Computed values

amorphous Si3N4 with surface densities of 4.3 NH2 and 4.3 NH per nm², dimethylbis(methylcyclopentadienyl)hafnium adsorbed on a full inhibitor layer of acetylacetone (enol) (bound by Hacac + NH2* → C5H7O2* + NH3; 3.4 per nm²), less one molecule per cell,, 10 Pa gas pressure, 1.16 nm² cell / transition-state theory on r²SCAN+rVV10 (remark: not checked against measurements; one patch of a glass that a learned potential made; the slab has a lower form; with estimated vibrations) / log₁₀ of the equilibrium fractional surface coverage of the undissociated molecule at 250 °C, reactions excluded -6.7
SiCl4 adsorbed on hydroxylated monoclinic ZrO2(-111), with 2.3 terminal OH, 2.3 bridging OH and 2.3 H2O per nm², non-dissociative adsorption, θ = 0.75 nm⁻² / rev-vdW-DF2//r²SCAN+rVV10 (remark: not checked against measurements; at best metastable, as a reacted form is lower in r2SCAN+rVV10; a bond of the surface opens) / adsorption energy E_ads (negative = exothermic) -1.13 eV
amorphous In-Ga-O with In:Ga = 1:1, O atom (bonded to 2 In and 1 Ga; 1.55 Å from the defect) at interstitial H (charge -1; as a hydroxyl; nearest metals Ga at 2.4 Å, Ga at 2.4 Å, Ga at 2.6 Å, In at 2.9 Å and In at 3.1 Å) / HSE06 on r²SCAN geometries (remark: such values missed their lab check; a learned potential made the glass; it may ionize in a larger cell; metals trap two of the electrons, and in HSE06 such forms are almost never as stable as charge +1; includes a lasting rearrangement of the glass) / ¹⁷O C_Q 4.23 MHz
amorphous InGaZnO4, In atom (bonded to 6 O at 2.15 to 2.24 Å), defect-free quenched configuration #7 / HSE06 on r²SCAN geometries (remark: such values missed their lab check, which had only other elements; a learned potential made the glass) / quadrupole coupling constant C_Q of ¹¹⁵In 93 MHz
rutile TiO2 with 1 Ti replaced by Bi and 1 by Ta in a supercell of 8 formula units, most stable configuration found, cell and ions fully relaxed, Cm symmetry, ideal rutile axes (a ≤ b) / DFT-PBEsol (remark: not checked against measurements) / a-axis length 4.776 Å / b-axis lattice constant 4.776 Å / c lattice parameter 3.039 Å / cell volume divided by the number of formula units 34.59 Å3 / max(abs(α − 90°), abs(β − 90°), abs(γ − 90°)) 4.0 deg
isolated system of one neutral carbon atom and one neutral chlorine atom, energies in the center-of-mass system, collision at zero impact parameter, lowest state found / scalar-relativistic Hartree-Fock (remark: not checked against measurements) / apsis of the collision at 1000 eV 0.3086 Å / apsis of the collision at 3000 eV 0.1788 Å
(101) face of α-cristobalite (SiO2) bearing 4.9 silicon–hydrogen bonds per square nanometer, HfCl4 adsorbed, supercell area of 1.63 nm² / optB88-vdW//r²SCAN+rVV10 (remark: not checked against measurements) / energy of molecular adsorption, with negative values meaning bound -0.51 eV
O vacancy in a stack of monoclinic HfO2(010) sandwiched between Mo(110) electrodes, with an excess of 5.6 O per nm², 1.9 Å from the outermost atomic plane of the electrode at interface 1, coordinated by 2 Hf and 1 Mo, 9.4×10¹³ cm⁻² / hybrid DFT (HSE06) (remark: one site in one model; not checked against measurements) / defect formation energy for electrons exchanged with the electrode Fermi level, with respect to O2 molecules 4.67 eV / energy to transfer this site's O into an inner interstitial site of the electrode (negative if energetically favourable) 4.16 eV / ΔE for O transfer from this site to the nearest interface (negative = exothermic) 0.98 eV
aluminium antimonide (AlSb) (No. 216), glide on (111) with slip vector 1/6[11-2], slip between the narrowly spaced planes (glide set), 10×10²⁰ conduction electrons per cubic centimetre / DFT (r2SCAN) / magnitude of the slip vector 2.522 Å
5-layer stack of MoS2 in AbA CaC AcA BaB AbA stacking, atomic planes listed from the bottom, A/B/C for anions and a/b/c for cations / r²SCAN+rVV10 / lattice constant (fixed at the monolayer value) 3.171 Å
the gas-phase ion-pair formation e⁻ + n-C6H14 → CH3CH2CHCH2CH2CH3⁺ + H⁻ + e⁻, parent molecule: hexane / r²SCAN-D4//ωB97X-D3(BJ) (remark: not checked against measurements) / thermochemical threshold at 0 K 10.26 eV
bare Ru(0001) surface, N atom (bonded to 2 C and Hf, and to Ru of the surface; one of 3 alike) of intact adsorbed HfCp(NMe2)3, adsorbate coverage of 0.99 per nm² / RPBE ΔSCF on r²SCAN+rVV10 geometries (remark: not checked against measurements) / N 1s core-level shift relative to N bonded to 2 C and Hf in gas-phase HfCp(NMe2)3, with the work function of the adsorbate-free surface added 0.94 eV
TiSi (Pnma), (011) surface, outer planes as cut: Ti2/Si2/Si2/Ti2 at depths of 0.0/0.8/1.4/2.2 Å, axes: 6.5 × 3.6 × 5.0 Å / r²SCAN+rVV10//rev-vdW-DF2 (remark: not checked against measurements) / surface energy per unit area 2.42 J/m2
the reaction MoO2Br2* + Si* → MoO2Br* + SiBr* on Si-terminated tetragonal MoSi2(112) / harmonic transition-state theory on RPBE//rev-vdW-DF2 / log10 of the site-normalized forward rate constant in s⁻¹ at unit coverages, 200 °C 1.3 / log10 of the site-normalized forward rate constant in s⁻¹ at unit coverages, 300 °C 3.2 / log10 of the site-normalized forward rate constant in s⁻¹ at unit coverages, 400 °C 4.5
amorphous HfO2, reaction Hf-O + H2 → Hf-H + H-O of one molecule with one Hf-O bond, at one 2 Å bond picked as typical, with the attacked Hf bonded to 5 O, and the leaving O to 4 Hf at angles of 102°, 108° and 123° to the bond / transition-state theory on r²SCAN+rVV10 (remark: not checked against measurements; a learned potential made the glass; other bonds change too; may be several orders of magnitude too high; the search is unsure in glasses with a metal; includes the molecule's move from another atom, where it may react more easily; rough, as the saddle's unstable mode wasn't resolved; the attacked bond doesn't fully break; a higher saddle may lie on the way; no tunnelling or back reaction) / log₁₀ k (k in s⁻¹, from the reactant complex, 25 °C) 0.5
cobalt disilicide (CoSi2) (No. 225), fluorite structure, uniaxial tension along [221], all other stress components relaxed / DFT (r2SCAN) / true stress σ at a tensile strain of 1% 2.37 GPa / true stress σ at a tensile strain of 2.5% 5.90 GPa / true stress σ at a tensile strain of 5% 11.1 GPa / true stress σ at a tensile strain of 7.5% 14.7 GPa / true stress σ at a tensile strain of 8.8% 14.9 GPa / true stress σ at a tensile strain of 10% 14.5 GPa
Gd- and Ta-codoped o-ZrO2 (Pca2₁), Gd at 3.12% and Ta at 3.12% of the cation sublattice, fully relaxed, single Zr30GdTaO64 SQS / r²SCAN+rVV10 / effective coordination number of O 3.4 / mean bond distance of O to its bonded neighbours 2.144 Å
Si(111) surface with each topmost Si atom bonded to one H atom, etch step (*Si)SiH2Cl → *SiCl + SiH2(g) (SiH2 leaving), in-plane cell area of 1.15 nm² / r²SCAN+rVV10 (remark: this method missed its lab check on desorption) / rxn energy (to sep. products) 2.96 eV
amorphous Al2O3 with 7.2 OH/nm², Mo(CO)6 adsorbed on a full inhibitor layer of benzenethiol (bound by PhSH + OH* → C6H5S* + H2O; 2.7 per nm²), supercell area of 1.11 nm² / transition-state theory on ωB97M-V//r²SCAN+rVV10 (remark: not checked against measurements; one patch of a glass that a learned potential made; the slab has a lower form; with estimated vibrations) / Arrhenius E_des for intact molecular desorption at 250 °C 0.80 eV / log10 of the rate coefficient for molecular desorption in s⁻¹ at 150 °C 6.9 / log10 of the rate coefficient for molecular desorption in s⁻¹ at 250 °C 8.8 / log10 of the rate coefficient for molecular desorption in s⁻¹ at 350 °C 10.0
gas-phase dissociative attachment (e + GeCl3(OH) → OH⁻ + GeCl3) / B2GP-PLYP-D3(BJ)//ωB97X-D3(BJ) (remark: not checked against measurements) / thermochemical threshold at 0 K 2.41 eV
bare Cu2O(111), ordered monolayer of the carboxylic acid C9H18O2 (R-COOH → RCOO* + H*, R = octyl, H* on a surface anion) / rev-vdW-DF2 (remark: not checked against measurements; a non-stoichiometric surface may be more stable; a small difference, which magnifies errors; at one density or more, not every molecule is bonded to the surface; at one density or more, protons moved, so the layer isn't quite the equation's product; at one density or more, includes a rearrangement of the surface) / ΔE_rxn per additional molecule for a coverage change from 3.23 to 4.84 nm⁻² (exothermic if negative) -1.4 eV
initially bare Ir(111), after adsorbing 15.7 F per nm², removal of one surface atom as IrF6(g), 0.76 nm² cell / RPBE//r²SCAN+rVV10 (remark: not checked against measurements; an upper bound) / energy required for removal at the least strongly held site found, any ligands being taken from the surface 2.54 eV
zb-Al0.75Sc0.25N:O (6.25% of anion sites) with compensating cation vacancies (2.08% of cation sites), fully relaxed, single Al35Sc12N45O3 SQS / r²SCAN+rVV10 / effective coordination number of O 2.8 / mean bond distance of O to its bonded neighbours 1.837 Å
4H-carborundum, C vacancy defect next to Mg replacing Si (VC–MgSi), 4H host, C-sublattice h site and Si-sublattice k site, -1 charge state, spin-1/2, near-Cs symmetry / r²SCAN on HSE06 geometries / total spin-up minus spin-down population of the C atoms 0.25 electrons / total spin-up minus spin-down population of the Mg atoms 0.03 electrons / total spin-up minus spin-down population of the Si atoms 0.72 electrons
vacancy-compensated Gd-doped Pca2₁ ZrO2, Gd on 12.5% of cation sites and vacancies on 3.12% of O sites, (111) film, biaxial strain ε = 0%, one quasi-random cation arrangement in a Zr28Gd4O62 cell / r²SCAN+rVV10 (remark: a more distorted form of the stress-free polar phase is lower) / effective coordination number of Gd 6.9 / mean bond distance of Gd to its bonded neighbours 2.332 Å / effective coordination number of Zr 6.5 / mean bond distance of Zr to its bonded neighbours 2.138 Å / effective coordination number of O 3.3 / mean bond distance of O to its bonded neighbours 2.152 Å
YNiSi3 (No. 65), r2SCAN-relaxed structure, a < c < b / DFT-PBEsol / ρ₀λ product along a (constant mean free path approximation) 15.1 ×10⁻¹⁶ Ω m² / ρ₀λ product along b (constant mean free path approximation) 45.4 ×10⁻¹⁶ Ω m² / ρλ along the c axis at constant λ 16.4 ×10⁻¹⁶ Ω m² / ρλ product (constant mean free path, from the direction-averaged conductivity) 20.1 ×10⁻¹⁶ Ω m²
dissociative electron attachment to gas-phase NiHCl yielding NiH⁻ + Cl / PBE0-D3(BJ)//ωB97X-D3(BJ) (remark: not checked against measurements; a ground state's spin is unsure) / thermochemical threshold at 0 K 3.01 eV
SiH3Cl adsorbed on Si-terminated C54-TiSi2(111) / rev-vdW-DF2 (remark: this method missed its lab check; a pose with a barely broken bond is lower; some starts fell apart, so it may be short-lived) / E_ads (negative if bound) -0.28 eV / formation energy (gas-phase references: SiH4, HCl, H2) -1.04 eV
aluminum-doped Hf0.5Zr0.5O2, monoclinic P21/c polymorph, 6.25% cation-site substitution, 1.56% of O sites vacant as compensation, lattice-matched to the polar phase's (001) plane under 0% biaxial strain, own minimum-energy orientation, cation disorder from a single Hf15Zr15Al2O63 SQS / HSE06 on r²SCAN+rVV10 geometries (remark: not checked against measurements) / theoretical energy band gap (counting any defect levels) 5.39 eV
loss of H⁺ from the neutral complex [Pd(OH)4(H2O)2] to give [Pd(OH)5(H2O)]⁻ in water / ωB97M-V/SMD//B3LYP-D4 with 12 explicit outer waters (remark: this method missed its lab check; the method's mean absolute error on like measurements is 1.6 log units) / dissociation constant (pKa, 25 °C) 5.1 / ΔG°_rxn(25 °C) 29.0 kJ/mol
β-Ga2O3 (C2/m), N on O's site, on the O site with 3 Ga neighbours at a mean 1.87 Å, net spin 1 μB at charge 0 and 0 μB at charge -1, in a metastable form at charge -1 / HISS (remark: such values missed their lab check) / relaxation energy in charge state 0, from the equilibrium geometry of charge state -1 1.17 eV / Huang–Rhys factor S for relaxation in charge state 0 from the geometry of charge state -1 25 / effective phonon energy ħΩ in charge state 0, along the 0/-1 configuration coordinate 42 meV / relaxation energy in charge state -1, from the equilibrium geometry of charge state 0 1.20 eV / Huang–Rhys factor S for relaxation in charge state -1 from the geometry of charge state 0 24 / effective phonon energy ħΩ in charge state -1, along the 0/-1 configuration coordinate 44 meV
formation of the Br⁺ fragment ion from gaseous C2F5Br⁺ by neutral loss of C2F5, parent molecule: bromopentafluoroethane / ωB97M-V//ωB97X-D3(BJ) (remark: not checked against measurements) / dissociation energy (T = 0 K) 3.36 eV